Computed values

Ti2Nb4Mo8AlAg (C2/m) | HSE06 hybrid DFT | mixing enthalpy with respect to R-3m TiNb2Mo4Al and R-3m TiNb2Mo4Ag -3.638 meV per atom